Simulation summary

[HSE06 on r2SCAN geometries] non-crystalline In-Zn oxide of metal composition In:Zn = 1:3, O atom (bonded to 1 In and 3 Zn; 3.62 Å from the defect) at an O vacancy (charge +2; the missing O was bonded to 3 In and 1 Zn; nearest metals In at 2.0 Å, Zn at 2.3 Å, In at 2.4 Å, In at 2.7 Å and In at 3.5 Å) (remark: such values missed their lab check; a learned potential made the glass; includes a lasting rearrangement of the glass): C_Q(¹⁷O) = 4.45 MHz
[r2SCAN] C in fcc Ir (at the Σ3 (111)[1-10] coherent twin STGB), solute in interstitial positions, 3.12 per nm² of boundary area (remark: the solute's site lies off the boundary plane): minimum C-Ir distance = 2.02 Å, net atomic charge of the C solute from Bader analysis = -0.66 e, grain boundary expansion relative to the clean boundary, measured along the boundary normal = 0.15 Å
[DD-r2SCAN] β-trisilicon tetranitride, (Ge(Si) + B(Si)) complex, lowest-energy configuration for each charge state (remark: not checked against measurements): defect relaxation volume in charge state -1 at EF = E_VBM = -2.9 Å3, ΔV_rel (q = -1, EF = EC) = -5.2 Å3, ∂E^f/∂ε_biax, (001) plane, tensile ε > 0, q = -1, EF = VBM = 85 meV/%, minimum ∂E_form/∂ε over orientations, uniaxial tension along [100] with lateral relaxation, charge state -1, Fermi level at Ev = 18 meV/%, upper limit over orientations of the formation energy vs. tensile strain slope, uniaxial stress along [100], charge -1, Fermi energy at the valence band edge = 32 meV/%
[HSE06] zinc(II) oxide, (S(O) + N(O)) complex, lowest-energy configuration for each charge state (remark: not checked against measurements): formation enthalpy change ΔHf of the defect (q = -1, EF = E_VBM) at -1.5% hydrostatic volumetric strain = 179 meV, formation enthalpy change ΔHf of the defect (q = -1, EF = E_VBM) at +1.5% hydrostatic volumetric strain = -176 meV, formation energy at -2% (001) biaxial strain relative to the unstrained crystal, charge state -1, Fermi level at the valence band maximum = 223 meV, formation energy at +2% (001) biaxial strain relative to the unstrained crystal, charge state -1, Fermi level at the valence band maximum = -233 meV, formation enthalpy change of the defect in charge state -1 with uniaxial loading along [100] to -1% strain, preferred orientation, Fermi energy at the valence-band edge = 11 meV, formation enthalpy change of the defect in charge state -1 with uniaxial loading along [100] to +1% strain, preferred orientation, Fermi energy at the valence-band edge = -56 meV
[r2SCAN] gallium(III) arsenide, (Li(i) + Si(As)) complex, lowest-energy configuration for each charge state: minimum principal component of the elastic dipole tensor for q = 0 (positive = expansive) = 2.7 eV, intermediate eigenvalue of the elastic dipole tensor in charge state 0 (positive for lattice expansion) = 2.7 eV, largest principal value of the elastic dipole tensor in charge state 0 (positive for lattice expansion) = 3.3 eV
[rev-vdW-DF2] bare Mo(110), band of the skeletal bend at CH bonded to two C and two Mo (one mode per cell) at the reacting site after the step Pt(MeCp)Me3 → Pt(MeCp)Me2* + Me*, 1.1 nm² cell (remark: not checked against measurements; other bonds also changed, which the equation doesn't show; the product may have lower forms): infrared band strength per cell for out-of-plane polarisation = 0.0 km/mol
[ωB97M-V/SMD//B3LYP-D4 with no outer waters] aqueous [TiF3(OH)(H2O)2]⁻, octahedral, doublet: HOMO level = -7.010 eV, LUMO energy (may be a diffuse state) = 0.711 eV, ΔE_solv (continuum model) = -350.8 kJ mol⁻¹, dipole moment about the center of mass = 7.17 D
[rev-vdW-DF2//r2SCAN+rVV10] slab of Ge(110) whose top-layer atoms are each capped with one H, etch step (*Ge)(*GeH)2GeH + NH3(g) → (*GeH)2GeH(NH2) + *GeH (NH3 breaking the Ge-Ge back bond), 1.36 nm² supercell (remark: r2SCAN+rVV10 missed its lab check on barriers): activation barrier relative to the adsorbed reactants = 1.25 eV, transition state energy ETS referenced to the free reactants = 1.09 eV, Ea (reverse) = 0.28 eV, largest energy rise from any state to a later one on the reaction profile (overall barrier) = 1.25 eV
[CCSD(T)//ωB97X-D3(BJ)] gas-phase formation of AlH2(C2H5) and SiH3CH2CH3 from AlH(C2H5)2 and SiH4 via ligand exchange (remark: not checked against measurements): enthalpy of activation at 298 K (singlet pathway, from separated reactants) = 88.1 kJ mol⁻¹
[r2SCAN ΔSCF] monoclinic gallia, (V(Ga) + In(Ga)) complex, charge -3, on the Ga site with 4 O at 1.84 to 1.87 Å, the Ga site with 4 O at 1.84 to 1.87 Å, the Ga site with 4 O at 1.84 to 1.87 Å and the Ga site with 6 O at 1.94 to 2.08 Å, atom: Ga with 6 O at 1.89 to 2.17 Å, part of the defect (remark: such values missed their lab check, which had only other elements): Ga 2p core-level binding energy shift relative to the average over Ga sites in the perfect crystal = -1.41 eV, Ga 2p initial-state CLS vs. site-averaged Ga in the defect-free host = -1.42 eV, final-state contribution to the Ga 2p core-level shift relative to the average over Ga sites in the perfect crystal = 0.01 eV
[PBEsol on r2SCAN geometries] cubic ruthenium monosilicide (Pm-3m), silver diffusion by exchange with a vacancy, Ru-site species + V_Ru pair, chemical-potential range cut off by elemental precipitation or spontaneous vacancies, stability against other compounds not imposed (remark: the same calculation in r2SCAN missed its lab check; may not be converged with the cell's size; an upper bound; diffusion in real samples may be far faster): diffusion activation energy at the equilibrium vacancy concentration under Ru-rich conditions = 4.95 eV, diffusion activation energy at the equilibrium vacancy concentration under Si-rich conditions = 4.03 eV
[LAK on r2SCAN geometries] In-Ga-Zn oxide (amorphous, 1:3:2 metal atomic ratio), O atom (bonded to 4 Zn; to 1 Ga and 3 Zn without the defect; 2.18 Å from the defect) at an O vacancy holding two H (charge +2; as one H on metal and a hydroxyl; the missing O was bonded to 2 Ga and 2 Zn; nearest metals Zn at 1.5 Å, Ga at 1.9 Å, Zn at 2.2 Å, Ga at 2.3 Å and Ga at 3.3 Å) (remark: such values missed their lab check; a learned potential made the glass; the sign means little, as η is near 1): C_Q(¹⁷O) = -3.69 MHz
[r2SCAN+rVV10] pristine (-111) facet of m-HfO2, F atom (bonded to N; one of 3 alike) of intact adsorbed NF3, adsorbed at an areal density of 0.76/nm² (remark: at best metastable, as a reacted form is lower): interatomic distance between bonded F and N atoms = 1.37 Å, height z (z = 0 at the top heavy atom of the adsorbate-free surface) = 2.1 Å
[r2SCAN+rVV10] (0001)-oriented α-Al2O3 with a hydroxylated surface (15.3 bridging OH sites/nm²), band of the antisymmetric deformation of CH3 bonded to Si (6 modes per cell) at the reacting site before the step O-SiMe3* + ZnEt2 → O-ZnEt* + SiMe3Et (earlier: SiMe3(NMe2) binds at O-H and loses NMe2 as HNMe2), 1.4 nm² supercell (remark: such values missed their lab check in r2SCAN+rVV10): lower end of the band's harmonic frequency range = 1448 cm^-1, highest harmonic normal-mode frequency within the band = 1490 cm^-1
[rev-vdW-DF2] SiH3N(CH3)2 adsorbed on Si-terminated tetragonal MoSi2(112) precovered with 3.6 (Cp) per nm², 1.65 nm² surface supercell (remark: the search may have missed a lower arrangement of the layer): total net Bader charge summed over the adsorbate atoms = 0.00 e, adsorption-induced work function change = 0.06 eV, maximum harmonic vibrational wavenumber of the adsorbate = 3006 cm^-1
[rev-vdW-DF2] SiHCl2 on Ni/Si-terminated NiSi(111) in the presence of preadsorbed CH2CHCH2 (1.7 × 10¹⁴ cm⁻²), 1.16 nm² surface supercell: nearest-neighbor distance from adsorbate Si to surface Si = 2.36 Å, chlorine–silicon bond length in the adsorbate = 2.09 Å, silicon–hydrogen bond length in the adsorbate = 1.49 Å
[PBEsol on HSE06 geometries] magnesia, Ti(Mg), charge +1, spin 1/2, about D4h symmetry, nucleus: O with 1 Ti at 2.01 Å and 5 Mg at 2.14 to 2.21 Å, 2.01 Å from the atom with the most spin, mean of 2 alike: isotropic ¹⁷O hyperfine constant A_iso = 1.70 MHz, ¹⁷O anisotropic HFCC A_aniso (A∥ = A_iso + 2A_aniso) = -0.48 MHz, oxygen-17 quadrupole coupling constant (QCC) = -0.08 MHz, net spin within the atom's Voronoi cell = -0.006 electrons
[r2SCAN] Cl_O in amorphous In-Ga-Zn-O (In:Ga:Zn = 1:1:2), O site, d(O–Zn) = 1.93, 2.01, 2.11 Å and d(O–In) = 2.08 Å in the defect-free cell (remark: a learned potential made the glass; not checked against measurements; one site in one model; includes a lasting rearrangement of the glass): Fermi level, counted upwards from the conduction band minimum, at which the ion takes two electrons and parts into a neutral O vacancy and a distant ion (charge +1) = 0.59 eV
[r2SCAN] Cl in hcp Ru at the symmetric tilt grain boundary with boundary plane (11-24) and rotation axis [1-100], solute swapped for a Ru atom 1.2 Å from the plane of the boundary, one per 0.65 nm² of boundary area (remark: this method missed its lab check): segregation energy ΔE_seg from a bulk Ru substitutional site (negative if bound) = -1.89 eV
[RPBE on rescaled PBEsol geometries] cubic platinum (Fm-3m), single B-step kink (close-packed step, triangular microfacet) on (111), using the kinked (9 11 5) surface without reconstruction, kink separation 6.9 Å, terraces of width 8.0 Å (remark: the same calculation in r2SCAN+rVV10 missed its lab check): E_kink = 262 meV, inverse linear density of thermal kinks estimated at 25 °C with no kink–kink interaction = 3700 nm, inverse linear density of thermal kinks estimated at 200 °C with no kink–kink interaction = 85 nm, inverse linear density of thermal kinks estimated at 400 °C with no kink–kink interaction = 13 nm
[ωB97X-D3(BJ)] the transition state of the gas-phase protolysis TiBr3F + HF → TiBr2F2 + HBr, singlet path: modulus of the imaginary frequency ω‡ = 629 cm^-1, net charge of the first reactant fragment from Hirshfeld population analysis = 0.03 e
[r2SCAN with a full core hole] non-crystalline In-Zn oxide of metal composition In:Zn = 5:1, O atom (neighbours Zn at 2.04 Å (which has 4 O), In at 2.07 Å (5 O), In at 2.16 Å (6 O), In at 2.52 Å (6 O); 2.38 Å from the defect) at an O vacancy (charge +2; the missing O was bonded to 4 In; nearest metals In at 2.4 Å, In at 2.4 Å, In at 2.5 Å, In at 2.6 Å and Zn at 3.7 Å), 1 eV smearing, energy calibration from the experimental ZnO peak position (remark: such values missed their lab check; a learned potential made the glass): photon energy at which the O K-edge absorption cross section first reaches 0.25 Mb = 531.04 eV, O K-edge XAS intensity-weighted average energy (IWAE, 528–548 eV) = 538.40 eV, position of the 1st of 4 absorption peaks at the O K edge = 532.9 eV, energy of the 2nd of 4 peaks in the O K-edge XANES = 535.5 eV, hν at O K-edge XAS peak 3 of 4 = 539.8 eV, location of the 4th of 4 maxima in the O K-edge absorption cross-section = 544.8 eV
[r2SCAN+rVV10] interstitial Si atom located within the sheet of suspended monolayer WSi2N4 (remark: such values missed their lab check): E(2+/+) - E_VBM = -0.58 eV, E_CBM - E(2+/+) = 2.82 eV, ε(+2/+1) − E_vac = -5.79 eV
[harmonic transition-state theory on r2SCAN+rVV10//rev-vdW-DF2] CH2NH2(a) → CH2(a) + NH2(a) at the Al-terminated NiAl(100) surface (remark: the same calculation in rev-vdW-DF2 missed its lab check on barriers): log10 kf(200 °C) in s⁻¹ = 0.2, log10 kf(300 °C) in s⁻¹ = 2.6, log10 kf(400 °C) in s⁻¹ = 4.4, log10 of the reverse rate coefficient in s⁻¹ per surface site at 300 °C, for unit coverages of the reacting species = -9.2